Calculated properties

compound  space group  system  theory  remark  result
InGeTe2  Fd-3m  -  r²SCAN  -  density of states within about 0.4 eV of the Fermi level 0.380 states/eV per atom; energy relative to the R-3m order 2.683 meV/atom
WSi2 (tungsten silicide)  Pnma, no. 62  (001) biaxial strain, ε = +0.8%  r2SCAN+rVV10  -  density of states within about 0.4 eV of the Fermi level 0.092 states/eV per atom
Pt8Cu3AgGa4  Immm, no. 71  -  MS-B86bl  -  density of states within about 0.4 eV of the Fermi level 0.267 states/eV per atom
FeCo4Ni8  C2/m, no. 12  under 2 GPa pressure  HSE12  -  density of states within about 0.4 eV of the Fermi level 0.286 states/eV per atom; spin polarisation near the Fermi level -32.95 %; largest spin moment on one atom 3.382 μB
VPt2Al4  R-3m, no. 166  -  GGA-PBEsol  not the ground state  density of states within about 0.4 eV of the Fermi level 0.500 states/eV per atom; largest spin moment on one atom 1.987 μB
Y7Ni2TeSe  Imm2, no. 44  uniaxial [001] strain of +1%  HSE  doubtful: the average over energy may be far from the value at the Fermi level itself, and can even change the other way  density of states within about 0.4 eV of the Fermi level 0.639 states/eV per atom
Hf3Fe2Ni  I4/mmm, no. 139  -  HSE  -  density of states within about 0.4 eV of the Fermi level 0.436 states/eV per atom
In2TiTe3  P2_1/m, no. 11  -  r2SCAN+rVV10  -  density of states within about 0.4 eV of the Fermi level 0.508 states/eV per atom
VW4Ge3  I4/mcm, no. 140  (001) biaxial strain, ε = +1.5%  AM05  doubtful: the average over energy may be far from the value at the Fermi level itself, and can even change the other way  density of states within about 0.4 eV of the Fermi level 0.545 states/eV per atom
AuBiAs  P2_13, no. 198  -  SOGGA  -  density of states within about 0.4 eV of the Fermi level 0.426 states/eV per atom
V2MoS8  Cmm2, no. 35  -  rev-vdW-DF2  -  density of states within about 0.4 eV of the Fermi level 0.379 states/eV per atom
YSc3Sb3Te  Imma, no. 74  -  OFR2  -  density of states within about 0.4 eV of the Fermi level 0.370 states/eV per atom